Computed values

Q: What does PBEsol on r2SCAN geometries give for Mo interstitial in a-Sc₂O₃ (Fermi level in the centre of the gap) (remark: not checked against measurements; a learned potential made the glass)?
A: The equilibrium charge state is 4 e.

Q: What does HSE06 on r2SCAN geometries give for Ni on Ge's site at the Lomer edge dislocation in Ge in Fd-3m (Burgers vector 1/2⟨110⟩, line along ⟨110⟩, glide plane (001), core structure: 5/7 ring, one defect per 16.1 Å of line) (remark: not checked against measurements; an electronic state is unsure; the crystal between the cell's cores is strongly sheared)?
A: The most stable charge state at the dislocation core with the Fermi level 12% of the way up the gap is -1 e, the most stable charge state in the bulk with the Fermi level 12% of the way up the gap is 0.00 e, the Fermi level above the bulk VBM at which the defect in the bulk changes between charge states 0 and -1 is 0.10 eV and the Fermi level above the bulk VBM at which the defect in the bulk changes between charge states -1 and -2 is 0.40 eV.